Computed values

wurtzite AlN, N self-interstitial (N_{i}), N↑ − N↓ equivalent to 1 μB at q = +2 and 2 μB at q = +1 by HISS (remark: such values missed their lab check) → classical (Franck-Condon) emission energy for radiative electron capture at charge +2 3.96 eV, vertical valence-band-to-defect transition energy, initial charge +2 2.66 eV
In-Ga-O in the amorphous phase (In:Ga at. ratio 2:1), O atom (of a hydroxyl; neighbours In at 2.19 Å (which has 6 O), In at 2.23 Å (6 O), In at 2.40 Å (5 O); H at 0.980 Å; 0.98 Å from the defect) at interstitial H (charge +1; as a hydroxyl; nearest metals In at 2.6 Å, In at 2.6 Å, In at 2.9 Å, In at 3.2 Å and Ga at 3.4 Å), broadened by 1 eV, energy scale aligned to the experimental peak of ZnO by LAK with a full core hole on r2SCAN geometries (remark: such values missed their lab check; a learned potential made the glass) → O K-edge XANES onset energy at σ = 0.25 Mb 533.72 eV, centroid energy of the O K-edge absorption spectrum between 528 and 548 eV 538.97 eV, oxygen K-edge absorption peak energy (1st of 2 peaks) 536.1 eV, position of the 2nd of 2 oxygen K-edge absorption peaks 538.4 eV
the reactant complex of the gas-phase protolysis AlH(CH3)2 + PH3 → Al(CH3)2(PH2) + H2, singlet by ωB97X-D3(BJ) → Al-H internuclear distance for the bond broken in going from reactants to products 1.61 angstrom, Al-H Mayer bond order (bond broken by the reaction) 0.94, H-P internuclear distance for the bond broken in going from reactants to products 1.41 angstrom, H-P Mayer bond order (bond broken by the reaction) 0.96, Al–P separation for the bond created by the reaction 2.54 angstrom, Mayer bond order (MBO) of the Al–P bond created during the reaction 0.42
the reaction CH3CCH* → CH3CC* + H* on Si/Ti-terminated Ti5Si3(0001) by optB88-vdW//rev-vdW-DF2 (remark: not checked against measurements; the program warned about an electronic state) → reaction energy with each species adsorbed separately -0.52 eV
amorphous In-Ga-Zn oxide (In:Ga:Zn = 5:1:6), In atom (with a share of the trapped electrons; neighbours O at 2.08, 2.17, 2.23 and 2.39 Å; nearest metal In at 2.96 Å; 3.98 Å from the defect) at an O vacancy holding one H (charge -1; as H on metal; the missing O was bonded to 4 Zn; nearest metals Zn at 1.8 Å, Zn at 1.9 Å, Zn at 2.1 Å, Zn at 2.1 Å and Ga at 3.5 Å) by LAK ΔSCF on r2SCAN geometries (remark: not checked against measurements; a learned potential made the glass; it may ionize in a larger cell; metals trap two of the electrons, and in HSE06 such forms are almost never as stable as charge +1; without the cell's charged background, about 0.2 eV higher per unit of positive charge) → XPS chemical shift ΔEb of the In 3d level relative to its mean in the defect-free film -1.02 eV
Au solute at the Σ13 (510)/[001] symmetrical tilt grain boundary of bcc Mo, one segregated atom for every 0.76 nm² of boundary by DFT-r2SCAN (remark: only its sign was checked against measurements) → Rice-Wang change in cleavage work per impurity atom (negative when embrittling), impurity at its minimum-energy site on either cleaved surface -1.36 eV, ΔW_sep (solute at its lowest-energy fracture-surface site) -0.29 J m-2
(101)-oriented alpha-cristobalite SiO2 with 4.9 Q3 Si-OH surface sites per nm², band of the O-H stretch of hydrogen-bonded OH bonded to Si (one mode per cell) at the reacting site before the step O-HfCl3* + NH3 → O-HfCl2(NH2)* + HCl (earlier: HfCl4 binds at O-H and loses Cl as HCl), in-plane cell area of 1.6 nm² by rev-vdW-DF2 (remark: such values missed their lab check in r2SCAN+rVV10) → band position (harmonic approximation) 3487 cm^-1
the reaction Al(C2H5)2(dmap)* → Al(C2H5)(dmap)* + C2H5* on Al/Cu-terminated η2-CuAl(001) (axes b < c < a), dmap: 1-dimethylamino-2-propoxide by harmonic transition-state theory on rev-vdW-DF2 (remark: this method missed its lab check on barriers; the barrier may be too low, as DFT didn't follow the whole path; the barrier may be far too high, as the path may not begin at the reactant's lowest pose) → log10(k1/s⁻¹), forward step, T = 200 °C 7.9, log10(k1/s⁻¹), forward step, T = 300 °C 8.9, log10(k1/s⁻¹), forward step, T = 400 °C 9.5, log10(k_rev/s⁻¹) at 300 °C, per site at unit coverages 5.8, log10 of the reaction probability per incident gas molecule at 300 °C 0.0
HfO2 (space group Pca21), C on O's site next to interstitial H, charge +3, at a 3-fold site of O, C1 symmetry, local vibrational mode: the 3rd highest of 5, a bend or wag of H across its bond to C by RPBE at r2SCAN's lattice → harmonic wavenumber ν̃ 1168 cm^-1
isolated Al adatom on Al(111) with in-surface Mo at a concentration of 1/4 ML by transition-state theory on PBEsol (remark: not checked against measurements; the added element's arrangement is assumed; the prefactor is assumed, and may be tenfold off; only a scale, as the barrier is under 3 kT) → Γex per path for adatom exchange with a surface atom at 250 °C 2.5e+11 s⁻¹, Γex per path for adatom exchange with a surface atom at 400 °C 4.4e+11 s⁻¹
amorphous In-Ga-Zn oxide (In:Ga:Zn = 3:1:1), In atom (bonded to 5 O; 3.56 Å from the defect) at interstitial H (charge -1; as H on metal; nearest metals In at 1.8 Å, In at 2.0 Å, Ga at 3.2 Å, Zn at 3.3 Å and Ga at 3.5 Å) by HSE06 on r2SCAN geometries (remark: such values missed their lab check, which had only other elements; a learned potential made the glass; usually not the lowest form at this charge) → ¹¹⁵In C_Q 244 MHz
(010)-oriented β-Ga2O3 with a hydroxylated surface (terminal OH: 5.8 × 10¹⁴ cm⁻², bridging OH: 5.8 × 10¹⁴ cm⁻²), C atom (in C4H10Ga; bonded to 2 H, C and Ga; C-C 1.53 Å, C-Ga 1.99 Å) of the adsorbed product of the step O-H* + GaEt3 → O-GaEt2* + C2H6, areal coverage of 0.73 per square nanometer by r2SCAN ΔSCF on r2SCAN+rVV10 geometries (remark: its lab check passed, but had no case like this; the product may have lower forms) → EB(C 1s) (adsorbate-free surface E_vac = 0, calibrated to one experimental line) 289.02 eV